DFT results

Q: What does r²SCAN give for CaBeSi (space group P6$_3$/mmc)?
A: The density is 2.25 g/cm³, the cohesive energy is 3.91 eV/atom and the states at Fermi level is 0.211 per eV per atom.

Q: What does r²SCAN+rVV10 give for KSnAs (space group P6$_3$mc)?
A: The density is 4.16 g/cm³, the energy above competing phases is -36 meV/atom and the cohesive energy is 2.99 eV/atom.